bare NiSi(010), in the setting Pnma, whose b is the shortest axis, Cl atom (bonded to Ta; Cl-Ta 2.27 Å) of intact adsorbed TaCl5, coverage 0.89 per nm² by PBEsol ΔSCF on r2SCAN+rVV10 geometries (remark: not checked against measurements; the thin slab distorts; the surface is metastable, as it has a lower form; at best metastable, as a reacted form is lower) => Cl 2p3/2 core-electron binding energy (CEBE) shift vs. isolated TaCl5 (Cl attached to Ta, 2.32 Å from the adjacent heavy atom), with the work function of the surface without adsorbate added -1.89 eV
bare C54-TiSi2(001), Cl atom (in Cl3Ti; bonded to Ti, and to Ti of the surface; one of 3 alike) of reacted TiCl4 (split into Cl3Ti (on Si and Ti) and Cl (on Ti)), coverage 0.64 per nm² by RPBE ΔSCF on r2SCAN+rVV10 geometries (remark: not checked against measurements; the thin slab distorts; the surface is metastable, as it has a lower form; other products may be lower) => Cl 2p3/2 XPS chemical shift referenced to Cl bonded to Ti in the free TiCl4 molecule after addition of the adsorbate-free surface's work function -2.99 eV
bare RuAl(110), Cl atom (bonded to Al and 2 Ru of the surface) of reacted BCl3 (split into BCl2 (on Ru) and Cl (on Al and Ru)), coverage 1.00 per nm² by RPBE ΔSCF on r2SCAN+rVV10 geometries (remark: not checked against measurements; other products may be lower) => Cl 2p3/2 XPS chemical shift referenced to Cl bonded to B in the free BCl3 molecule after addition of the adsorbate-free surface's work function -3.29 eV
bare Ru(0001), Cl atom (bonded to 3 Ru of the surface; one of 4 alike) of reacted SnCl4 (split into Sn (on Ru) and 4 × Cl (on Ru)), coverage 0.99 per nm² by RPBE ΔSCF on r2SCAN+rVV10 geometries (remark: not checked against measurements; other products may be lower) => Cl 2p3/2 XPS chemical shift referenced to Cl bonded to Sn in the free SnCl4 molecule after addition of the adsorbate-free surface's work function -2.42 eV